Simulation summary

With r2SCAN+U, we obtain for AlVW2O8 (P2/c) a minimum tungsten–oxygen bond distance d_min of 1.84 Å, a minimum aluminum–oxygen bond distance d_min of 1.88 Å and a minimum vanadium–oxygen bond distance d_min of 1.98 Å. With r2SCAN, we obtain for the lanthanum zinc gallium germanide La3ZnGa3Ge2 (P-62m, #189) a minimum zinc–gallium bond distance d_min of 2.78 Å, a minimum gallium–germanium bond distance d_min of 2.91 Å and a minimum lanthanum–zinc bond distance d_min of 2.97 Å. Calculations on C14H15N5O6 (Pc, #7) with r2SCAN+rVV10 yield a minimum hydrogen–oxygen bond distance d_min of 0.98 Å, a minimum hydrogen–nitrogen bond distance d_min of 1.05 Å, a minimum carbon–hydrogen bond distance d_min of 1.07 Å, a minimum carbon–oxygen bond distance d_min of 1.21 Å, a minimum oxygen–nitrogen bond distance d_min of 1.24 Å and a minimum carbon–nitrogen bond distance d_min of 1.29 Å. With r2SCAN+rVV10, we obtain for C5H6S4 (C2/c) a minimum carbon–hydrogen bond distance d_min of 1.08 Å, a closest C–C contact distance of 1.38 Å and a minimum carbon–sulfur bond distance d_min of 1.68 Å. With r2SCAN+rVV10, we obtain for Zr4BBr6 (Pbam, #55) a minimum zirconium–boron bond distance d_min of 2.28 Å and a minimum zirconium–bromine bond distance d_min of 2.74 Å. With r2SCAN, we obtain for Ta4GeSiC2 (P-6m2) a minimum tantalum–carbon bond distance d_min of 2.20 Å, a minimum tantalum–silicon bond distance d_min of 2.64 Å and a minimum tantalum–germanium bond distance d_min of 2.69 Å. Calculations on the strontium aluminum germanide Sr3Al2Ge3 (Cmcm, #63) with r2SCAN yield a minimum aluminum–germanium bond distance d_min of 2.60 Å and a minimum strontium–germanium bond distance d_min of 3.03 Å. With r2SCAN+rVV10, we obtain for C8H11Cl3CuN4O3 (P-1, #2) a minimum hydrogen–chlorine bond distance d_min of 2.12 Å. Calculations on Na2Ti(OH)6 (R-3, #148) with r2SCAN+rVV10 yield a minimum oxygen–hydrogen bond distance d_min of 0.97 Å, a minimum titanium–oxygen bond distance d_min of 1.97 Å and a minimum sodium–oxygen bond distance d_min of 2.35 Å. With r2SCAN+U+rVV10, we obtain for MnSb2F12 (P-1) a minimum antimony–fluorine bond distance d_min of 1.85 Å and a minimum manganese–fluorine bond distance d_min of 2.11 Å. With r2SCAN, we obtain for the vanadium chromium gallium nitride V2Cr4Ga3N3 (C2/c, #15) a minimum vanadium–nitrogen bond distance d_min of 2.00 Å, a minimum chromium–nitrogen bond distance d_min of 2.02 Å and a minimum chromium–gallium bond distance d_min of 2.67 Å. With r2SCAN, we obtain for the Ti-Al compound Ti17Al12 (I-43m, #217) a closest Al–Al contact distance of 2.57 Å, a minimum titanium–aluminum bond distance d_min of 2.69 Å and a closest Ti–Ti contact distance of 2.78 Å. Calculations on the sodium gadolinium titanium oxide NaGdTiO4 (P4/nmm, #129) with r2SCAN yield a minimum titanium–oxygen bond distance d_min of 1.75 Å, a minimum gadolinium–oxygen bond distance d_min of 2.22 Å and a minimum sodium–oxygen bond distance d_min of 2.29 Å. With r2SCAN+rVV10, we obtain for the potassium scandium protactinium telluride K2ScPaTe4 (P2/m, #10) a minimum scandium–tellurium bond distance d_min of 2.99 Å, a minimum protactinium–tellurium bond distance d_min of 3.11 Å and a minimum potassium–tellurium bond distance d_min of 3.40 Å. Calculations on Cs2P2Se6 (Immm, #71) with r2SCAN+rVV10 yield a minimum phosphorus–selenium bond distance d_min of 2.14 Å and a minimum cesium–selenium bond distance d_min of 3.73 Å. With r2SCAN, we obtain for the Ca-Mg compound Ca3Mg4 (P6_3/m, #176) a closest Mg–Mg contact distance of 3.26 Å and a minimum calcium–magnesium bond distance d_min of 3.38 Å. Calculations on the Sc-Pd-Al compound Sc3Pd2Al (P4/mmm, #123) with r2SCAN yield a minimum scandium–palladium bond distance d_min of 2.82 Å and a minimum scandium–aluminum bond distance d_min of 2.94 Å. Calculations on C10H6Br2Cl2CuF2N2 (P21/c) with r2SCAN+rVV10 yield a minimum carbon–hydrogen bond distance d_min of 1.08 Å, a minimum carbon–nitrogen bond distance d_min of 1.33 Å, a minimum carbon–fluorine bond distance d_min of 1.34 Å, a minimum carbon–bromine bond distance d_min of 1.89 Å, a minimum copper–nitrogen bond distance d_min of 1.98 Å and a minimum copper–chlorine bond distance d_min of 2.27 Å. Calculations on the strontium bismuth fluoride SrBi2F8 (C2/m, #12) with r2SCAN yield a minimum bismuth–fluorine bond distance d_min of 2.32 Å and a minimum strontium–fluorine bond distance d_min of 2.52 Å. With r2SCAN+rVV10, we obtain for K2CeI4Cl2 (C2/m) a minimum cerium–chlorine bond distance d_min of 2.60 Å, a minimum cerium–iodine bond distance d_min of 3.01 Å and a minimum potassium–chlorine bond distance d_min of 3.15 Å. With r2SCAN+rVV10, we obtain for the Ba-Ca-Pt compound Ba3CaPt2 (C2/m, #12) a minimum calcium–platinum bond distance d_min of 2.90 Å and a minimum barium–platinum bond distance d_min of 3.02 Å. Calculations on the terbium cobalt silicide TbCo9Si4 (I4/mcm, #140) with r2SCAN yield a closest Co–Co contact distance of 2.25 Å, a minimum cobalt–silicon bond distance d_min of 2.28 Å and a minimum terbium–cobalt bond distance d_min of 3.11 Å. Calculations on the Ru-Mn-Al compound Ru2MnAl (P4/mmm, #123) with r2SCAN yield a minimum ruthenium–manganese bond distance d_min of 2.57 Å and a minimum ruthenium–aluminum bond distance d_min of 2.59 Å. With r2SCAN, we obtain for the sodium manganese zirconium sulfide Na2MnZr2S6 (C2/m, #12) a minimum zirconium–sulfur bond distance d_min of 2.57 Å, a minimum manganese–sulfur bond distance d_min of 2.58 Å and a minimum sodium–sulfur bond distance d_min of 2.86 Å.